Simulation summary

| formula | space group | case | theory | remark | result |
|---|---|---|---|---|---|
| Bi3Ba4Li4Sb | I4mm | - | PBEsol | - | average volume per atom 31 Å³/atom |
| Hf2TiSe4Te2 | C2/m | sheet, 2 layers | optB86b-vdW | - | electronic DOS in a window of about ±0.2 eV centered on the Fermi energy 0.271 states/eV per atom |
| HfZr2S3Se3 | Cm | sheet, 1 layer | rev-vdW-DF2 | - | E_f -1.5 eV/atom |
| Ni2CoMo3Si3 | Imm2 | (100) surface plane, d_slab = 7.4 Å | BEEF-vdW | doubtful: it includes the strain energy of another functional's geometry | surface energy 1.8 J/m² |